Computed values

According to r2SCAN, diffusion of chlorine along the Σ3 (111)[1-10] symmetrical tilt grain boundary in body-centered cubic molybdenum (remark: this method missed its lab check) has an activation energy including any defect formation (along [1-10]) of 1.43 eV, an activation energy including any defect formation (along [11-2]) of 1.46 eV, an activation energy in the easiest direction minus the bulk's of -1.64 eV and an activation energy in the easiest direction minus the bulk's, plus the segregation energy of -3.56 eV.